First-principles data

At the PBEsol+D3(BJ) level, Mg3CTe [Pm-3m] (-1.6% biaxial strain in the (001) plane) shows an average volume per atom of 17.0 A^3/atom. At the MACE-MPA-0 (machine-learned potential) level, HfZrNb2O8 [C2/m] shows a polycrystalline shear modulus in the Voigt-Reuss-Hill approximation of 70.58 GPa and a Hill-averaged Young's modulus of 189.7 GPa.